First-principles data

According to r2SCAN+rVV10, AgF₄Zn in #14 has a formation energy of -2.0 eV/atom.